## SiH$_4$(ads) on TaSi$_2$(10-12) (Si-term., 7.9 CH$_3$O/nm² preadsorbed), 1.53 nm² surface supercell
optB88-vdW//rev-vdW-DF2 results
remark: the same calculation in rev-vdW-DF2 missed its lab check on clean surfaces; the surface itself rearranges; the layer rearranges into a lower form than its reference; an adsorbed state may be short-lived; it may split as it lands; the layer has a lower arrangement that the search missed; the search may have missed a lower arrangement of the layer; may include a further rebuilding of the surface
adsorption energy (negative values indicate binding): -0.28 eV

## CH$_3$(ads) on the mixed Mo–Si termination of tetragonal MoSi$_2$(110)
r2SCAN+rVV10//rev-vdW-DF2 results
remark: the same calculation in rev-vdW-DF2 missed its lab check
adsorption energy (negative values indicate binding): -1.90 eV
ΔE$_f$ [CH$_4$(g)/H$_2$(g) reference]: 0.44 eV

## IrH(PF$_3$)$_4$ adsorbed on Ir(111) with a precoverage of 5.6 NH nm⁻², 1.61 nm² surface supercell
rev-vdW-DF2 results
remark: this method missed its lab check on clean surfaces; the layer has a lower arrangement that the search missed; the search may have missed a lower arrangement of the layer
adsorption energy (negative values indicate binding): -0.77 eV

## adsorbed TiF$_4$ on Al-terminated Al$_3$Ti(110) carrying 15.0 pre-adsorbed F per nm², 1.4 nm² surface supercell
r2SCAN+rVV10//rev-vdW-DF2 results
remark: the same calculation in rev-vdW-DF2 missed its lab check on clean surfaces; the surface itself rearranges; an adsorbed state may be short-lived; the layer has a lower arrangement that the search missed; may include a further rebuilding of the surface
adsorption energy (negative values indicate binding): -0.47 eV

## GaMe3 adsorbed on β-Si3N4(0001) with 6.0 Si-H and 6.0 NH per nm², molecular adsorption, coverage 0.67 nm⁻²
r2SCAN+rVV10 results
remark: not checked against measurements
E$_{ads}$ (negative for stable adsorption): -0.74 eV

## adsorbed CoH(PF$_3$)$_4$ on Si-terminated CoSi$_2$(111) carrying 8.1 pre-adsorbed H per nm², 1.49 nm² surface supercell
r2SCAN+rVV10//rev-vdW-DF2 results
remark: the same calculation in rev-vdW-DF2 missed its lab check on clean surfaces; the layer has a lower arrangement that the search missed
adsorption energy (negative values indicate binding): -0.73 eV
adsorption energy relative to that on the clean surface (positive = destabilized): -0.12 eV

## GaMe3 adsorbed on Ge(110), with one H on each top Ge atom, molecular adsorption, coverage 0.74 nm⁻²
HSE06-D3//r2SCAN+rVV10 results
remark: not checked against measurements
E$_{ads}$ (negative for stable adsorption): -0.53 eV

## HBr adsorbed on GaAs(100)-(2×2), ending in As dimers with one H each, molecular adsorption, coverage 0.78 nm⁻²
r2SCAN+rVV10 results
remark: not checked against measurements
E$_{ads}$ (negative for stable adsorption): -0.37 eV

## BCl3 adsorbed on bare Cu(110), coverage 0.93 per nm², intact
vdW-DF2 results
remark: the same calculation in r2SCAN+rVV10 missed its lab check
E$_{ads}$ (negative for stable adsorption): -0.19 eV

## Si$_2$H$_6$/α-cristobalite SiO$_2$(101) with 4.9 F nm⁻², molecular adsorption, coverage 0.61 nm⁻²
ωB97M-V//r2SCAN+rVV10 results
remark: not checked against measurements
E$_{ads}$ (negative for stable adsorption): -0.34 eV

## acetylacetone (enol) adsorbed on hydroxylated monoclinic ZrO2(001), with 7.5 bridging OH per nm², coverage 0.93 per nm², intact
ωB97M-V//r2SCAN+rVV10 results
remark: not checked against measurements; at best metastable, as a reacted form is lower in r2SCAN+rVV10
E$_{ads}$ (negative for stable adsorption): -1.18 eV

## Ru(dmpd)2 adsorbed on Ru(0001) precovered with 0.6 dmpd per nm², 1.59 nm² cell, dmpd: 2,4-dimethylpentadienyl
optB88-vdW//rev-vdW-DF2 results
remark: the same calculation in rev-vdW-DF2 missed its lab check on clean surfaces
adsorption energy (negative values indicate binding): -1.27 eV
adsorption energy relative to that on the clean surface (positive = destabilized): 0.15 eV